First-principles data

Task: estimate the HSE result for scheelite WCaO<sub>4</sub>.
Answer: calculated band gap 5.71 eV

Q: What does r2SCANh give for Al<sub>6</sub>GaAuLa<sub>8</sub>O<sub>24</sub> (P-1)?
A: The calculated band gap is 2.06 eV.

Q: What does r²SCAN give for RbW30Mo12Bi4 (P4/mmm)?
A: The cell volume per atom is 17.9 A^3/atom.

Task: estimate the r²SCAN result for IrMnB (Cmcm) (remark: the magnetic order is undecided).
Answer: largest atomic magnetic moment 2.85 μB, magnetic polarization J 1.16 T, magnitude of the spin polarization at the Fermi level 32 % and min(E<sub>non</sub>-FM) − E<sub>FM</sub> 0.0 meV per magnetic atom